Simulation summary

At the PBEsol level, GaTlF6 (R-3, rhombohedral) (remark: doubtful) shows a crystallographic density D_x of 5.896 g cm⁻³.